Calculated properties

Task: estimate the r2SCAN+rVV10 result for NiPdO4 (P21/c).
Answer: D_calc 6.76 g cm⁻³, E_hull (compound itself excluded from the hull) 56 meV per atom and energy of cohesion 4.13 eV atom⁻¹